{"compound": "Al8N7As", "space_group": "Fmm2", "method": "DFT (PBEsol)", "enthalpy of formation [eV/atom]": -1.2}